Compound & Symmetry & System & experimental value & Theory & Remark & Result \\
\hline
(010) monoclinic Ge$_4$Si$_3$C surface & Cm & 5.6 Å thick & - & DFT (LDA) & doubtful: the cells may differ in a second way, such as a distortion that only some of them made, so their differences needn't come from the stated change & workfunction 4.75 eV \\
(110) chalcopyrite zinc silicon phosphide surface & I-42d & 17.2 Å thick & - & TPSS & doubtful: it includes the strain energy of another functional's geometry & E$_{surf}$ 0.80 J m⁻² \\
(11-20) trigonal ordered Cd$_{0.5}$Hg$_{0.5}$Se surface & P3m1 & 8.7 Å thick & - & revPBE & - & ionisation energy 5.57 eV \\
Ga$_6$TeSe$_5$ & - & neutral selenium vacancy (site 3 of 3) in a sheet, 36-atom supercell & - & DFT (PBEsol) & doubtful & ionisation energy 5.33 eV \\
monoclinic ordered Bi$_2$S$_{1.5}$Te$_{1.5}$ & Cm & - & - & DFT (LDA) & - & hole effective mass (harmonic mean over directions) 0.332 m0 \\
rhombohedral NbTiC$_2$ & R-3m & - & - & DFT (PBE) & - & cell volume per atom 10.7 A^3/atom \\
In2Ga4PSb5 & Pm & - & - & DFT (LDA) & - & DOS within ~0.4 eV of E$_F$ 0.095 states/eV per atom \\
trigonal ordered In$_{0.25}$Ga$_{0.75}$Te$_{0.5}$Se$_{0.5}$ & P3m1 & - & - & r²SCAN+D3(BJ) & - & E$_{form}$ -0.52 eV per atom \\
(100) orthorhombic Al$_2$InP$_2$As surface & Imm2 & 4.0 Å thick & - & DFT (PBEsol) & - & E$_{surf}$ 0.67 J m⁻² \\
trigonal NiCoTiSi$_6$ & P3m1 & neutral silicon vacancy (next to 1 Co, 3 Ni and 6 Si), 36-atom supercell & - & DFT (PBEsol) & - & average outward displacement of the defect's nearest neighbors -0.016 Å; largest displacement of a host atom 0.073 Å \\
hexagonal ordered W$_{0.25}$Mo$_{0.75}$Se$_2$ & P-6m2 & - & - & rev-vdW-DF2 & - & lattice constant a 3.303 Å; unit cell dimension c 26.08 Å \\
Mg4ZrSnO8 & P2/m & Bi substituting for Mg (site 2 of 2), 25% Bi & - & DFT (r2SCAN) & - & lattice constant a 5.475 Å; b 3.117 Å; unit cell dimension c 10.40 Å; average bond length at the dopant site (6 nearest neighbors) 2.688 Å; relative variation of the volume per atom 12.12 % \\
orthorhombic TiSiO$_4$ (titanium orthosilicate) & Pmn2$_1$ & (100) slab, 8.5 Å thick & - & SevenNet-l3i5 (machine-learned potential) & - & E$_{surf}$ 1.30 J m⁻² \\
AuAsP2Se7 & C2 & sheet, 2 layers & - & hybrid DFT (HSE06) & - & theoretical VBM–CBM gap 0.61 eV \\
1T-tin diselenide & - & freestanding sheet, 2 layers thick & bulk SnSe2 (CdI2 type, P-3m1): smallest direct gap = 1.62 eV (single crystal, 300 K, forbidden direct transitions, optical absorption edge) & HSE06@PBE & - & theoretical direct gap E$_g$,dir 1.531 eV \\
Mo (molybdenum) & - & film, in (110) orientation,, around 9 Å in thickness & - & DFT (LDA) & - & workfunction 4.89 eV \\